crystal  system  theory  remark  quadrupole coupling C_Q of ¹⁷O [MHz]
indium gallium oxide (amorphous, 2 In per 1 Ga)  O atom (bonded to 1 In and 2 Ga; 3.37 Å from the defect) at an O vacancy (charge +2; the missing O was bonded to 2 In and 2 Ga; nearest metals In at 2.1 Å, Ga at 2.2 Å, In at 2.2 Å, Ga at 2.5 Å and Ga at 3.7 Å)  LAK on r2SCAN geometries  such values missed their lab check; a learned potential made the glass  2.79